Simulation summary

CH3OH on Cl/Mo(110) at an Cl precoverage of 5.3 atoms/nm², supercell area of 1.12 nm²; rev-vdW-DF2; shortest bond from adsorbate O to surface Mo: 2.24 Å; C-H bond length within the adsorbate: 1.10 Å; C-O bond length within the adsorbate: 1.44 Å; O-H bond length within the adsorbate: 0.99 Å